DFT results

Task: estimate the PBE result for bismuth scandate in I4/mcm.
Answer: hole effective mass m_h* harmonically averaged over directions 0.913 m_0

Task: estimate the PBE+D3(BJ) result for ordered In₀.₆₂₅Ga₀.₃₇₅Se₀.₇₅S₀.₂₅ in P3m1 (uniaxial [0001] strain of +0.8%).
Answer: hole effective mass m_h* harmonically averaged over directions 0.228 m_0, strain energy 0.140 meV/atom and uniaxial stress σ (positive in tension) 0.262 GPa

Task: estimate the optB88-vdW result for ordered CaW₀.₅Mo₀.₅O₄ in C2 (uniaxial [010] strain of -3.6%).
Answer: hole effective mass m_h* harmonically averaged over directions 3.247 m_0

Task: estimate the PBE+D3(BJ) result for W4S5Se3 in Cm (+1% uniaxial strain along [001], other dimensions held).
Answer: hole effective mass m_h* harmonically averaged over directions 0.693 m_0, strain energy 1.220 meV/atom and uniaxial stress σ (positive in tension) 2.252 GPa

Q: What does PBE give for O6 Pb1 Sr1 Ti2 in Pmm2 (uniaxial [010] strain of +1.2%) (remark: doubtful)?
A: The hole effective mass m_h* harmonically averaged over directions is 1.450 m_0.

Task: estimate the PBE result for LaScTa2O8 in Cm.
Answer: hole effective mass m_h* harmonically averaged over directions 4.133 m_0

Task: estimate the LDA result for Bi3 Ge1 Sb1 Se7 in P3m1 (remark: doubtful: the gap is so narrow that the bands may be inverted).
Answer: hole effective mass m_h* harmonically averaged over directions 0.180 m_0

Q: What does PBE give for Hf2GeSiO8 in I-4?
A: The hole effective mass m_h* harmonically averaged over directions is 1.512 m_0.

Task: estimate the PW91 result for chalcopyrite MgSnAs₂ in I-42d.
Answer: hole effective mass m_h* harmonically averaged over directions 0.100 m_0

Q: What does LDA give for lithium orthotitanate in Cmcm (uniaxial [001] strain of -1%) (remark: doubtful)?
A: The hole effective mass m_h* harmonically averaged over directions is 2.304 m_0.

Task: estimate the PBE+D3(BJ) result for Cd1 P1 Te3 in C2/m (remark: doubtful).
Answer: hole effective mass m_h* harmonically averaged over directions 0.418 m_0

Task: estimate the rev-vdW-DF2 result for Hf2 S1 Se5 Zr1 in P3m1 (remark: doubtful: the gap is so narrow that the bands may be inverted).
Answer: hole effective mass m_h* harmonically averaged over directions 0.258 m_0

Task: estimate the RPBE+U result for delafossite-type copper tantalum nitride ((10-10) in-plane biaxial strain of +0.8%).
Answer: hole effective mass m_h* harmonically averaged over directions 0.330 m_0

Q: What does r2SCAN give for NaLiS2 in P63/mmc (+2.25% biaxial strain in the (0001) plane)?
A: The hole effective mass m_h* harmonically averaged over directions is 0.862 m_0, the strain energy is 4.927 meV/atom and the average in-plane normal stress (+ tensile, − compressive) is 1.745 GPa.

Q: What does PBE+D3(BJ) give for Ge2 N4 Si1 in Pm ((001) in-plane biaxial strain of +1%) (remark: doubtful)?
A: The hole effective mass m_h* harmonically averaged over directions is 1.775 m_0.

Task: estimate the r2SCAN result for Cl2 Li5 P1 S4 in Amm2 (uniaxial [010] strain of -0.75%).
Answer: hole effective mass m_h* harmonically averaged over directions 1.401 m_0

Task: estimate the mBJ result for ordered TlIn₀.₅Ga₀.₅Se₂ in I-42m.
Answer: hole effective mass m_h* harmonically averaged over directions 0.501 m_0

Q: What does PBE give for ordered ZnSe₀.₅S₀.₂₅Te₀.₂₅ in Pm ((010)-plane biaxial strain: +1.5%, cell clamped out of plane)?
A: The hole effective mass m_h* harmonically averaged over directions is 0.238 m_0.

Task: estimate the GLLB-SC result for a 2D form of ordered W₀.₅Mo₀.₅Se₂ (ε_biax = +2% in plane).
Answer: hole effective mass m_h* harmonically averaged over directions 0.466 m_0

Q: What does LDA give for ordered K₀.₅Li₀.₅NbO₃ in R32 (16 GPa)?
A: The hole effective mass m_h* harmonically averaged over directions is 1.542 m_0.

Task: estimate the r2SCAN result for a sheet of Sb2SeTe2 (+1.5% uniaxial strain along a shortest lattice vector, other dimensions held) (remark: doubtful).
Answer: hole effective mass m_h* harmonically averaged over directions 0.495 m_0

Task: estimate the PBEsol result for I6 Pb1 Sn1 Tl2 in P4/m.
Answer: hole effective mass m_h* harmonically averaged over directions 0.172 m_0

Task: estimate the vdW-DF-cx result for ordered MoS₁.₅Se₀.₅ in P3m1 (ε = -3% along [0001], all other strain components zero).
Answer: hole effective mass m_h* harmonically averaged over directions 0.675 m_0, strain energy 3.564 meV/atom and uniaxial stress σ (positive in tension) -2.344 GPa

Q: What does WC give for NaPbI3 in Pm-3m?
A: The hole effective mass m_h* harmonically averaged over directions is 0.128 m_0.

Task: estimate the LDA result for In1 N3 Y2 in C2/m.
Answer: hole effective mass m_h* harmonically averaged over directions 0.486 m_0

Q: What does PBEsol give for sodium bromide in Pm-3m (constrained to the NaCl lattice)?
A: The hole effective mass m_h* harmonically averaged over directions is 0.806 m_0.

Task: estimate the PBEsol result for La2SiGeO7 in Cm.
Answer: hole effective mass m_h* harmonically averaged over directions 1.482 m_0

Task: estimate the PBEsol result for Ba1 O6 Pb1 Zr2 in Pmm2 (remark: doubtful).
Answer: hole effective mass m_h* harmonically averaged over directions 1.652 m_0

Task: estimate the PBEsol result for KLaHf2O6 in P4/mmm (remark: doubtful).
Answer: hole effective mass m_h* harmonically averaged over directions 1.549 m_0

Q: What does PBEsol give for scandium aluminate in C2/m ((001)-plane biaxial strain: +4.5%, cell clamped out of plane)?
A: The hole effective mass m_h* harmonically averaged over directions is 2.401 m_0, the strain energy is 49.71 meV/atom and the average in-plane normal stress (+ tensile, − compressive) is 14.70 GPa.

Task: estimate the r2SCAN result for Hf1 N8 Si5 in R-3m.
Answer: hole effective mass m_h* harmonically averaged over directions 0.624 m_0

Q: What does vdW-DF2 give for InB3N4 in P-43m?
A: The hole effective mass m_h* harmonically averaged over directions is 0.809 m_0, the Hill-averaged shear modulus G_H is 128.9 GPa, the modulus of elasticity (Hill average) is 325.3 GPa, the elastic stiffness constant C11 is 404.5 GPa and the elastic stiffness constant C12 is 139.3 GPa.